DFT results

According to r²SCAN+SOC, a neutral Ga-on-Sb antisite (site 4 of 4) in In5GaAs2Sb4 [P1] (36-atom cell, from the pure elements) (remark: doubtful: it includes the strain energy of another functional's geometry) has an E_f of 1.38 eV.